First-principles data

Q: What does DFT-HSE06 give for Co4B6O13 (100) in I-43m (outermost layer a half-occupied layer of B, subsurface 2 Co, from the bulk band edges)?
A: The electron affinity χ is 3.3 eV.

Q: What does DFT-HSE06 give for BaSrCa2Te4 (31-1) in P2/m (outermost layer BaCaTe2 (out of BaSrCa2Te4), subsurface BaSrCa2Te4, from the bulk band edges)?
A: The electron affinity χ is 2.5 eV.

Task: estimate the DFT-r2SCAN result for K3LiSi4 (001) in Pnma (outermost layer 2 K, subsurface KSi, from the bulk band edges).
Answer: electron affinity χ 0.6 eV

Task: estimate the r2SCAN+rVV10 result for Sr3Al2As4 (110) in C2/c (outermost layer Sr, subsurface As, from the bulk band edges).
Answer: electron affinity χ 1.8 eV

Task: estimate the r2SCAN+rVV10 result for GeAsTe3 (0001) in P-31m (outermost layer 3 Te, subsurface Ge, from the bulk band edges).
Answer: electron affinity χ 4.4 eV

Q: What does DFT-r2SCAN give for the (123) surface of Ag2AlBO4 in I-4 (ending in O (out of AgO) over O, BO, Al and Ag, from the bulk band edges)?
A: The electron affinity χ is 5.2 eV.

Q: What does r2SCAN+rVV10 give for the (100) surface of AgNb2PS10 in C2/c (ending in S over Ag, from the bulk band edges)?
A: The electron affinity χ is 4.0 eV.

Task: estimate the DFT-HSE06 result for the (011) surface of C9H9ClCuN5 in P-1 (ending in H over H and CH, from the bulk band edges).
Answer: electron affinity χ 2.7 eV

Q: What does DFT-HSE06 give for the (10-1) surface of CsLa(SO4)2 in P21/c (ending in half a plane of O over half a plane of O, half a plane of O, S, half a plane of O, CsLaO, S, O, O, O, O, O, O, S, CsLaO and 2 O, from the bulk band edges)?
A: The electron affinity χ is 0.9 eV.

Q: What does DFT-r2SCAN give for Mg2CdO3 (010) in Cc (outermost layer MgCdO, subsurface O, from the bulk band edges)?
A: The electron affinity χ is 3.7 eV.

Task: estimate the r2SCAN+rVV10 result for ZnC4N6 (001) in Pnma (outermost layer N (out of C2N), subsurface 2 C (out of C2N) and N, from the bulk band edges).
Answer: electron affinity χ 2.0 eV

Q: What does DFT-HSE06 give for InNbF6 (100) in Fm-3m (outermost layer F, subsurface InNbF4, from the bulk band edges)?
A: The electron affinity χ is 3.7 eV.

Task: estimate the DFT-HSE06 result for scheelite-type LaAsO4 (101) (outermost layer La, subsurface O, from the bulk band edges).
Answer: electron affinity χ 0.4 eV

Q: What does DFT-HSE06 give for CaPtF6 (01-12) in R-3 (outermost layer F, subsurface 2 F, from the bulk band edges)?
A: The electron affinity χ is 4.7 eV.

Q: What does DFT-HSE06 give for In3GaO6 (10-11) in R-3 (outermost layer a half-occupied layer of Ga, subsurface O, from the bulk band edges)?
A: The electron affinity χ is 4.8 eV.

Task: estimate the r2SCAN+rVV10 result for BiInSe2 (01-12) in R3m (outermost layer a half-occupied layer of In, subsurface Se, from the bulk band edges).
Answer: electron affinity χ 3.8 eV

Task: estimate the DFT-r2SCAN result for the (001) surface of SrTm2O4 in Pnma (ending in O over O and Sr, from the bulk band edges) (remark: 4f levels left out).
Answer: electron affinity χ 1.2 eV

Task: estimate the DFT-r2SCAN result for NaLi3BaB6O12 (10-11) in R-3 (outermost layer O, subsurface Li, B, O, O and 2 O, from the bulk band edges).
Answer: electron affinity χ 1.0 eV

Q: What does DFT-r2SCAN give for the (110) surface of LiGaSi2O6 in C2/c (ending in O over GaO, from the bulk band edges)?
A: The electron affinity χ is 3.1 eV.

Task: estimate the DFT-HSE06 result for KSb2Se4 (10-1) in P-1 (outermost layer K, subsurface Se, from the bulk band edges).
Answer: electron affinity χ 2.8 eV

Q: What does DFT-HSE06 give for the (10-1) surface of Na3VF6 in P21/c (ending in F over F, from the bulk band edges)?
A: The electron affinity χ is 3.1 eV.

Q: What does DFT-r2SCAN give for a (111)-oriented surface of TlMoO2(PO4) in Fddd (outermost layer O, subsurface O and TlO, from the bulk band edges)?
A: The electron affinity χ is 4.9 eV.

Task: estimate the DFT-HSE06 result for BaZn3(BO3)2F2 (10-10) in P-3 (outermost layer a half-occupied layer of BaZn, subsurface O, from the bulk band edges).
Answer: electron affinity χ 1.7 eV

Q: What does DFT-HSE06 give for the (01-12) surface of TlDyTe2 in R-3m (ending in Te over TlDy, from the bulk band edges) (remark: 4f levels left out)?
A: The electron affinity χ is 4.0 eV.

Task: estimate the DFT-HSE06 result for BaAuSeF (111) in Cmme (outermost layer a half-occupied layer of Au, subsurface Se, from the bulk band edges).
Answer: electron affinity χ 3.1 eV

Task: estimate the DFT-r2SCAN result for La5Si3N9 (110) in Cmce (outermost layer a half-occupied layer of La4N4, subsurface La, from the bulk band edges).
Answer: electron affinity χ 0.7 eV

Q: What does DFT-HSE06 give for K3Os(SO2)(CN)4·H2O (010) in P-1 (outermost layer H, subsurface OH (out of ONH), N (out of ONH) and KC, from the bulk band edges)?
A: The electron affinity χ is 2.5 eV.

Q: What does DFT-HSE06 give for CaFe2Si4O12 (11-1) in C2 (outermost layer 0.5 Ca (out of CaO), subsurface O, from the bulk band edges)?
A: The electron affinity χ is 3.7 eV.

Q: What does DFT-HSE06 give for NiCO3 (10-10) in R-3c (outermost layer O, subsurface NiCO, from the bulk band edges)?
A: The electron affinity χ is 2.8 eV.

Task: estimate the DFT-r2SCAN result for SrB12H12 (11-20) in P31c (outermost layer H (out of BH2), subsurface H (out of BH), H, B (out of BH), H, B, B, BH (out of BH2) and BH, from the bulk band edges).
Answer: electron affinity χ 1.7 eV

Task: estimate the DFT-r2SCAN result for CaBiCuS3 (001) in P21/m (outermost layer S, subsurface S and Bi, from the bulk band edges).
Answer: electron affinity χ 3.5 eV

Task: estimate the DFT-HSE06 result for Mg3Fe4V6O24 (021) in P-1 (outermost layer a half-occupied layer of O, subsurface O, O, O, O, a half-occupied layer of O and O, from the bulk band edges).
Answer: electron affinity χ 5.2 eV